When the (110) face of tetragonal WFePt2 (space group P4/mmm) (7.7 Å film) is calculated with HSEsol (remark: doubtful: it includes the strain energy of another functional's geometry), the surface energy is 2.94 J/m2. We ran PBEsol on the (010) surface of SrLaO4 (space group Cm) (6.1 Å film) and found that its surface energy is 0.76 J/m2. We ran PBEsol on the (10-11) face of rhombohedral W7Cr6 (space group R-3m) (12.4 Å film) and found that its surface energy is 3.59 J/m2. When the (10-10) surface of Mo2CoNi2Si4 (space group P-3m1) (9.8 Å film) is calculated with LDA (remark: doubtful: it includes the strain energy of another functional's geometry), the surface energy is 1.87 J/m2. When the (100) surface of WTi3C4 (space group I4/mmm) (6.4 Å film) is calculated with PET-OMat-S (machine-learned potential), the surface energy is 1.43 J/m2. When the (100) face of tetragonal Rb2HgGeSe4 (space group I-4) (11.6 Å film) is calculated with r2SCAN, the surface energy is 0.18 J/m2. When the (001) face of monoclinic Ta2PtPd4 (space group C2/m) (12.6 Å film) is calculated with MACE-MPA-0 (machine-learned potential), the surface energy is 2.11 J/m2. We ran vdW-DF3-opt2 on the (010) face of orthorhombic ZrPdSn (space group Pnma) (9.0 Å film) (remark: doubtful: it includes the strain energy of another functional's geometry) and found that its surface energy is 1.63 J/m2. When the (100) surface of Sr2CeO4 (space group Pbam) (12.1 Å film) is calculated with HSE06, the surface energy is 1.11 J/m2. When the (110) face of tetragonal Y5PtAu4 (space group P4/mmm) (10.0 Å film) is calculated with HSE06 (remark: doubtful: it includes the strain energy of another functional's geometry), the surface energy is 1.05 J/m2. When the (10-10) face of hexagonal Ag3Sn (space group P63/mmc) (10.3 Å film) is calculated with PBEsol, the surface energy is 0.80 J/m2. When the (100) face of tetragonal BaAu2InBi (space group I-4m2) (4.7 Å film) is calculated with PBEsol, the surface energy is 0.62 J/m2. We ran r2SCAN on the (010) face of monoclinic Cu2CdGeS3Te (space group Cm) (7.9 Å film) and found that its surface energy is 0.47 J/m2. When the (10-10) face of hexagonal ScAgSn (space group P63mc) (15.8 Å film) is calculated with r2SCAN, the surface energy is 1.36 J/m2. When the (10-10) face of delafossite silver aluminium oxide (space group R-3m) (6.7 Å film) is calculated with r2SCAN+rVV10 (remark: doubtful: it includes the strain energy of another functional's geometry), the surface energy is 2.86 J/m2. We ran LDA on the (001) surface of rock-salt AgCl (space group Fm-3m) (16.3 Å film) (remark: doubtful: it includes the strain energy of another functional's geometry) and found that its surface energy is 0.36 J/m2. When the (100) face of tetragonal ScNiC2 (space group P4/nmm) (8.3 Å film) is calculated with r2SCAN+rVV10, the surface energy is 2.47 J/m2. We ran optB86b-vdW on the (010) face of orthorhombic Mg4La2PtCu (space group Amm2) (10.8 Å film) (remark: doubtful: it includes the strain energy of another functional's geometry) and found that its surface energy is 1.11 J/m2. When the (001) surface of K2TlCl3 (space group Immm) (6.7 Å film) is calculated with rVV10+SOC, the surface energy is 0.38 J/m2. We ran HSE12 on the (100) face of orthorhombic Pd3Au3Cu2 (space group Immm) (7.8 Å film) (remark: doubtful: it includes the strain energy of another functional's geometry) and found that its surface energy is 1.37 J/m2. When the (0001) face of rhombohedral La2Pd6P (space group R-3m) (22.6 Å film) is calculated with rev-vdW-DF2 (remark: doubtful: it includes the strain energy of another functional's geometry), the surface energy is 1.19 J/m2. When the (10-10) face of hexagonal manganese monogermanide (MnGe) (space group P6/mmm) (11.6 Å film) is calculated with MACE-MPA-0 (machine-learned potential), the surface energy is 1.18 J/m2. When the (101) face of tetragonal CaLaCo4P4 (space group P4/mmm) (3.5 Å film) is calculated with r2SCAN+SOC, the surface energy is 1.31 J/m2. When the (10-10) face of hexagonal Y6RuSb2 (space group P-62m) (7.0 Å film) is calculated with PBEsol, the surface energy is 1.03 J/m2. We ran HSE12s on the (11-20) face of trigonal SrCaAu2Zn2 (space group P-3m1) (6.8 Å film) (remark: doubtful: it includes the strain energy of another functional's geometry) and found that its surface energy is 0.83 J/m2. We ran r2SCAN+D3(BJ)-ATM on the (010) face of monoclinic barium metatantalate (BaTa2O6) (space group C2/m) (7.8 Å film) and found that its surface energy is 0.92 J/m2. When the (101) face of tetragonal Cd2GeSe4 (space group I-42m) (5.2 Å film) is calculated with PET-MAD-S 1.6 (machine-learned potential), the surface energy is 0.25 J/m2. When the (101) face of tetragonal Y5Pd4In (space group P4/mmm) (13.7 Å film) is calculated with HSE06 (remark: doubtful: it includes the strain energy of another functional's geometry), the surface energy is 1.36 J/m2. We ran MACE-MPA-0 (machine-learned potential) on the (010) face of orthorhombic Zr3MoRu2Si3 (space group Amm2) (5.9 Å film) and found that its surface energy is 2.30 J/m2. When the (100) surface of RhCo8 (space group I4/mmm) (7.5 Å film) is calculated with PBEsol, the surface energy is 2.79 J/m2. We ran LDA on the (110) face of chalcopyrite CGSe (7.9 Å film) (remark: doubtful: it includes the strain energy of another functional's geometry) and found that its surface energy is 0.65 J/m2. When the (11-20) face of hexagonal HfIrGe (space group P63mc) (10.6 Å film) is calculated with PET-OMat-S (machine-learned potential) (remark: doubtful: the cells may differ in a second way, such as a distortion that only some of them made, so their differences needn't come from the stated change), the surface energy is 1.42 J/m2.